[r2SCAN] tantalum niobium nitride (TaNbN) [Cm, monoclinic], +1.6% uniaxial strain along [100], other dimensions held: density of states within about 0.2 eV of the Fermi level = 0.350 states/eV per atom, energy relative to the unstrained cell = 4.767 meV/atom, uniaxial stress, positive in tension = 7.271 GPa
[LDA] copper cobalt gallium oxide (CuCo2GaO4) [C2/m, monoclinic], +1.6% biaxial strain in the (100) plane: density of states within about 0.2 eV of the Fermi level = 0.301 states/eV per atom, energy relative to the unstrained cell = 4.331 meV/atom, mean in-plane stress, positive in tension = 4.675 GPa
[PBE] Ru-Co compound Ru2Co [C2/c, monoclinic], on the lattice of Ru2Rh: density of states within about 0.2 eV of the Fermi level = 1.164 states/eV per atom, spin polarisation near the Fermi level = -7.06 %, largest spin moment on one atom = 0.995 μB
[PBE] Ag2Cu3NiSn2 [Pm], -3.6% biaxial strain in the (001) plane: density of states within about 0.2 eV of the Fermi level = 0.342 states/eV per atom, energy relative to the unstrained cell = 13.09 meV/atom, mean in-plane stress, positive in tension = -2.739 GPa